Computed values

r2SCAN+U gives trigonal DyCrTeO6 (P-31c, #163) (calculated at 300 K) a 100 × F_cubic/F_harmonic at classical thermal displacements of 13, a % of heat-carrying phonon scattering from 4ph processes of 4 and a coherence contribution to lattice thermal conductivity in percent of 3.

r2SCAN+U predicts that Sc2VMoO6 (R3) (at 300 K) has an upper cut-off frequency enclosing 50% of the integrated spectral thermal conductivity κ(ω) for 100 nm grains of 111 cm-1 and an upper cut-off frequency enclosing 90% of the integrated spectral thermal conductivity κ(ω) for 100 nm grains of 259 cm-1.

r2SCAN+SOC gives electrons in In2Sn3S7 (P21/m) (remark: The undoped crystal's own electrons and holes change the coefficient by 10 μV/K or more up to 10¹⁸ per cm³ at 600 K and up to 10¹⁹ at 900 K, and the second set's often at heavier doping and lower temperature too. Those values hang on the gap, and on giving electrons and holes the same relaxation time. r2SCAN usually makes a gap too narrow. HSE06 gives these bands a gap of 1.02 eV) a peak τ-scaled power factor σS²/τ at 300 K of 9.9 ×10¹⁰ W/(m K² s), a peak τ-scaled power factor σS²/τ at 600 K of 19 ×10¹⁰ W/(m K² s) and a peak τ-scaled power factor σS²/τ at 900 K of 23 ×10¹⁰ W/(m K² s).

r2SCAN+rVV10 gives monoclinic CaYBiSe4 (P2/m, #10) a phonon cut-off frequency ν_max of 245 cm-1, a zone-center wavenumber ν_LO of the highest longitudinal mode of 245 cm-1, a mean vibrational frequency of 128 cm-1, a Debye temperature θ_D from the average phonon frequency of 246 K, a largest frequency gap in the phonon band structure of 0 cm-1 and a zero-point energy (ZPE) of 23.9 meV/atom.